DFT results

## AuIn2 in Fm-3m
r2SCAN results
vibrational free energy (50 K): 16 meV/atom
vibrational free energy (100 K): 8 meV/atom
vibrational free energy (200 K): -24 meV/atom
vibrational free energy (298 K): -67 meV/atom
vibrational free energy (600 K): -244 meV/atom
vibrational free energy (1000 K): -540 meV/atom

## ZnNd2BaO5 in I4/mcm
r2SCAN results
vibrational free energy (50 K): 48 meV/atom
vibrational free energy (100 K): 46 meV/atom
vibrational free energy (200 K): 32 meV/atom
vibrational free energy (298 K): 9 meV/atom
vibrational free energy (600 K): -100 meV/atom
vibrational free energy (1000 K): -302 meV/atom

## spinel CdY2S4
r²SCAN+rVV10 results
vibrational free energy (50 K): 35 meV/atom
vibrational free energy (100 K): 31 meV/atom
vibrational free energy (200 K): 14 meV/atom
vibrational free energy (298 K): -14 meV/atom
vibrational free energy (600 K): -142 meV/atom
vibrational free energy (1000 K): -371 meV/atom

## KFeC6O3N3 in R-3
r²SCAN+rVV10 results
vibrational free energy (50 K): 104 meV/atom
vibrational free energy (100 K): 101 meV/atom
vibrational free energy (200 K): 87 meV/atom
vibrational free energy (298 K): 66 meV/atom
vibrational free energy (600 K): -30 meV/atom
vibrational free energy (1000 K): -207 meV/atom